When NiAs/InAs (100) is calculated with r2SCAN meta-GGA, the interfacial energy per unit area (γ_int) is 0.928 J/m².